DFT results

crystal, symmetry, theory, result
(NO)F·3HF, #9, r²SCAN+rVV10, bulk modulus 23 GPa
NiW2Se4Cl2, P-3m1, r²SCAN+rVV10, volume 20.3 Å³ per atom